Calculated properties

1. H3 O3 Sc1 [#148]: DFT-HSE06 magnetic moment 0.00 μB per atom
2. Mn1 Pd3 [#123]: DFT-r2SCAN magnetic moment 0.00 μB per atom
3. As2 Cu1 Sm1 Zn1 [#156]: DFT-r2SCAN (remark: 4f moments left out) magnetic moment 0.00 μB per atom
4. Cl2 Ni5 O12 Te4 [#15]: r2SCAN+U+rVV10 magnetic moment 0.00 μB per atom
5. KAs4O6(N3) [P6/mmm]: DFT-HSE06 magnetic moment 0.00 μB per atom
6. ZrMo2O8 [P-31c]: r2SCAN+D4 magnetic moment 0.00 μB per atom
7. βII-Li2FeSiO4: r2SCAN+U magnetic moment 0.00 μB per atom
8. Al3 Hf3 Nb2 [#193]: DFT-r2SCAN magnetic moment 0.00 μB per atom
9. Ti6C5H [#12]: DFT-r2SCAN magnetic moment 0.00 μB per atom
10. CaLa2Zn8 [Immm]: r2SCAN+rVV10 magnetic moment 0.00 μB per atom
11. La4 Ru1 [#141]: DFT-PBEsol magnetic moment 0.00 μB per atom
12. Cu1 Pd4 [#139]: DFT-r2SCAN (remark: the magnetic order is undecided) magnetic moment 0.21 μB per atom
13. Ba1 Cu2 Se4 Sn1 [#40]: r2SCAN+rVV10 magnetic moment 0.00 μB per atom
14. Cs3 O4 [#43]: DFT-r2SCAN (remark: the magnetic order is undecided) magnetic moment 0.14 μB per atom
15. Ca1 F4 Mg1 [#15]: DFT-r2SCAN magnetic moment 0.00 μB per atom
16. ThWSn2 [Pnma]: r2SCAN+rVV10 magnetic moment 0.00 μB per atom